DFT results

| crystal | symmetry | method | calculated band gap E_g [eV] |
|---|---|---|---|
| Rb2UO4 | Cmmm | AM05 | 2.01 |
| rhombohedral GeSc₂Se₂Te₂ | No. 166 | HSE12s | 0.00 |